Computed values

HSE06 hybrid DFT run on orthorhombic technetium bromide TcBr3 (Pmmn, orthorhombic), W-for-Tc substitution (W_Tc), W doping level: 25% finished: density of states within about 0.4 eV of the Fermi level = 0.445 states/eV per atom
r2SCAN meta-GGA run on SrZn2InGa (I4mm), neutral Zn-on-Sr antisite, 25-atom cell, from the pure elements finished: defect formation energy = 3.14 eV
MGGAC run on BaZnS2 (P42/m) finished: mean electron mass = 0.44 electron masses
r2SCAN+rVV10 run on Co4CuGa5 (P4/mmm), (110) surface, 6.0 Å film (remark: doubtful: it includes the strain energy of another functional's geometry) finished: surface energy = 1.69 J/m²
r2SCAN+SOC run on trigonal Hf3Zr3C2N4 (P3m1, trigonal), neutral missing Zr atom (V_Zr) (site 1 of 3), 36 atoms per supercell, pure elements as reference (remark: doubtful: it includes the strain energy of another functional's geometry) finished: defect formation energy = 5.16 eV
r2SCAN meta-GGA run on fluorite-type AuIn2, Ti-for-Au substitution (Ti_Au), 1/8 substitution finished: substitution energy = 1.66 eV
TM run on cubic intermetallic BaPdIn (P213, cubic), (001) facet, film thickness 10.7 Å (remark: doubtful: it includes the strain energy of another functional's geometry) finished: surface energy = 0.78 J/m²
HSE06@PBE run on monoclinic indium aluminum nitride InAl3N4 (Pm, monoclinic), C-for-N substitution (C_N) (site 4 of 4), C doping level: 6.25% finished: calculated widest gap near the Fermi level = 1.372 eV, calculated gap between filled and empty levels = 1.300 eV, net spin moment of the cell = 1 μB, largest spin moment on one atom = 0.176 μB
GGA-PBEsol run on monoclinic rubidium sodium iodide RbNa4I5 (C2/m, monoclinic) finished: energy of formation = -1.45 eV per atom
HSE06 hybrid DFT run on molybdenum nickel boride MoNiB2, film, in (001) orientation,, roughly 13 angstroms thick, using the ordered phase's crystallographic axes, outermost nickel atoms replaced by platinum finished: work function = 5.14 eV
N12 run on MgZnGaAl2 (I4mm), In substituting for Al, 1 in 10 finished: substitution energy = 0.51 eV
GGA-PBEsol run on Sc2AgGa2 (C2/m), Ti substituting for Sc (next to 4 Ag and 6 Ga), 1 in 12 finished: substitution energy = 0.86 eV
HSE06 hybrid DFT run on w-BN, Se-for-B substitution (Se_B), 1/24 substitution finished: calculated widest gap near the Fermi level = 1.816 eV, calculated gap between filled and empty levels = 0.000 eV, net spin moment of the cell = 1 μB, largest spin moment on one atom = 0.355 μB [measured: undoped BN (phase not stated): band gap = 6.4 eV (300 K, indirect)]
r2SCAN+D3(BJ)+SOC run on rhombohedral radium gallium bromide RaGa2Br6 (R3, rhombohedral), 2D slab, 2 ML finished: mean electron mass = 1.03 electron masses
HSE06 hybrid DFT run on monoclinic Zr2N2O (C2/m, monoclinic) finished: calculated smallest direct gap = 3.130 eV
GGA-PBEsol run on ZrTiI4, Nb substituting for Zr in a sheet, 1 in 6 finished: net spin moment of the cell = 1 μB, largest spin moment on one atom = 0.280 μB
r2SCAN+D3(BJ)-ATM run on cubic rubidium rhenium chloride Rb2ReCl6 (Fm-3m, cubic), neutral He in an interstitial position (He_i), 36 atoms per supercell, pure elements as reference (remark: not the ground state; doubtful: it includes the strain energy of another functional's geometry) finished: defect formation energy = 0.22 eV
OFR2 run on tetragonal intermetallic CaZr4Zn5 (P4/mmm, tetragonal) (remark: doubtful: it includes the strain energy of another functional's geometry) finished: energy of formation = -0.26 eV per atom
HSE06 hybrid DFT run on pseudobrookite-type Sc2TiO5, (001) facet, film thickness 15.0 Å finished: surface energy = 1.16 J/m²
optB86b-vdW run on tetragonal nickel antimonide Ni6Sb (P4/mmm, tetragonal), Co-for-Ni substitution (Co_Ni) (site 2 of 3), 1/24 substitution finished: density of states within about 0.4 eV of the Fermi level = 1.301 states/eV per atom, spin polarisation near the Fermi level = -34.76 %, net spin moment of the cell = 9.105 μB, largest spin moment on one atom = 1.799 μB
DFT-LDA run on In3Ga2P5 (C2), (100) surface, 18.0 Å film finished: calculated smallest direct gap = 1.040 eV
PET-OMat-S (machine-learned potential) run on monoclinic intermetallic Ru2Co3Ni (Pm, monoclinic), neutral B in an interstitial position (B_i), 36 atoms per supercell, pure elements as reference finished: defect formation energy = 0.56 eV
r2SCAN meta-GGA run on Sr4MgZn3 (Pmm2) finished: density of states within about 0.4 eV of the Fermi level = 0.846 states/eV per atom
GGA-PBEsol run on tetragonal intermetallic CoPdNi2 (P4/mmm, tetragonal) (remark: without LO-TO splitting) finished: top optical phonon = 282 cm⁻¹